formula; symmetry; theory; bulk modulus K [GPa]
Co2B6O9ClF2(NO3); P3, #143; r2SCAN+U+rVV10; 68
ordered In0.8Al0.2P; I-4, #82; DFT-r2SCAN; 73